DFT results

hydroxylated (101) face of α-cristobalite SiO2 with 4.9 OH nm⁻² present as single silanols, band of the Si-O stretch of O bonded to Hf and Si (one mode per cell) at the reacting site before the step O-Hf(C5H5)(NMe2)(OH)* + H2O → O-Hf(C5H5)(OH)2* + HNMe2 (earlier: HfCp(NMe2)3 binds at O-H and loses NMe2 as HNMe2, then H2O replaces the grafted group's NMe2 with OH, releasing HNMe2), simulation cell of 1.6 nm² / PBEsol (remark: not checked against measurements) / infrared intensity (per cell, field normal to the surface) 270 km/mol
(111)-oriented silicon with hydrogen surface termination outside the reaction site, band of the B-H stretch of BH3 bonded to Si (the higher in wavenumber of 2 such; one mode per cell) at the reacting site after the step B2H6(g) → BH3* + BH3(g) (at two neighbouring top atoms (bare Si and bare Si)), simulation cell of 1.2 nm² / rev-vdW-DF2 (remark: not checked against measurements; the product may have lower forms) / infrared intensity (per cell, field normal to the surface) 39 km/mol
(10-10) surface of β-Si3N4 bearing 4.5 NH2 and 4.5 NH per square nanometer, band of the scissor of NH2 bonded to Si (mixed with the scissor of NH2 bonded to Hf and Si; the higher in wavenumber of 2 such; one mode per cell) at the reacting site after the step N-H* + Hf(NMe2)4 → N-Hf(NMe2)3* + HNMe2, simulation cell of 1.3 nm² / rev-vdW-DF2 (remark: not checked against measurements; the product may have lower forms) / infrared intensity (per cell, field normal to the surface) 7.4 km/mol
clean Mo(110), band of the skeletal bend at B bonded to two F and Mo (the higher in wavenumber of 2 such; one mode per cell) at the reacting site before the step F* + BF2* → BF3 (earlier: BF3 dissociates at its bond to F), simulation cell of 1.1 nm² / r2SCAN+rVV10 (remark: not checked against measurements) / infrared intensity (per cell, field normal to the surface) 9.0 km/mol
clean Rh(111), band of the skeletal bend at CH bonded to two C and Ru (mixed with the antisymmetric Ru-C stretch of CH bonded to two C and Ru; the lower in wavenumber of 2 such; 2 modes per cell) at the reacting site after the step RuCp2 → Ru(C5H5)* + C5H5*, simulation cell of 1.0 nm² / PBEsol (remark: not checked against measurements; the product may have lower forms) / infrared intensity (per cell, field normal to the surface) 0.0 km/mol
AlN(10-10) surface with each top-layer Al capped by one NH2 and each top-layer N by one H, band of the wag of NH2 bonded to Hf (mixed with the rock of NH2 bonded to Hf; one mode per cell) at the reacting site before the step N-H* + N-Hf(NH2)3* → (N)2Hf(NH2)2* + NH3 (earlier: HfCl4 binds at N-H and loses Cl as HCl, then NH3 replaces the grafted group's Cl with NH2, releasing HCl (three times)), simulation cell of 0.9 nm² / PBEsol (remark: not checked against measurements; another conformer than in r2SCAN+rVV10; less sure, as it couples to atoms that were held; rough, from few k-points) / infrared intensity (per cell, summed over both in-plane directions) 47 km/mol
amorphous InGaZnO4 slab bearing 6.9 OH per square nanometer of surface, band of the bend of OH bonded to Ga and Hf (the lower in wavenumber of 2 such; one mode per cell) at the reacting site after the step O-HfCl3* + H2O → O-HfCl2(OH)* + HCl (earlier: HfCl4 binds at O-H and loses Cl as HCl), simulation cell of 1.2 nm² / PBEsol (remark: not checked against measurements; one small patch, and a learned potential made the glass; other bonds also changed, which the equation doesn't show; the product may have lower forms) / infrared intensity (per cell, field normal to the surface) 26 km/mol
hydroxylated (-111)-oriented monoclinic HfO2 surface with 2.3 × 10¹⁴ terminal and 2.3 × 10¹⁴ bridging OH per cm², band of the antisymmetric deformation of CH3 bonded to S (2 modes per cell) at the reacting site after the step OH* + MeSO3H → O3SMe* + H2O, simulation cell of 1.3 nm² / r2SCAN+rVV10 (remark: not checked against measurements; the product may have lower forms) / infrared intensity (per cell, field normal to the surface) 1.2 km/mol
clean InAs(110), band of the In-N stretch of N bonded to two C and In (mixed with the skeletal bend at N bonded to two C and In; one mode per cell) at the reacting site after the step SiMe3(NMe2) → SiMe3* + NMe2*, simulation cell of 1.6 nm² / rev-vdW-DF2 (remark: not checked against measurements; the product may have lower forms) / infrared intensity (per cell, field normal to the surface) 1.4 km/mol
clean Ru(0001), band of the antisymmetric Ti-N stretch of N bonded to two C, Ru and Ti (mixed with the skeletal bend at N bonded to two C, Ru and Ti; one mode per cell) at the reacting site after the step Ti(NMe2)4 → Ti(NMe2)3* + NMe2*, simulation cell of 1.0 nm² / rev-vdW-DF2 (remark: not checked against measurements; the product may have lower forms) / infrared intensity (per cell, field normal to the surface) 0.2 km/mol
(2×1) reconstruction of clean Ge(001), band of the symmetric Ge-H stretch of GeH3 bonded to Ge (one mode per cell) at the reacting site after the step GeH4(g) → GeH3* + H* (at the two atoms of one dimer (bare Ge and bare Ge)), simulation cell of 2.6 nm² / PBEsol (remark: not checked against measurements; the product may have lower forms) / infrared intensity (per cell, field normal to the surface) 31 km/mol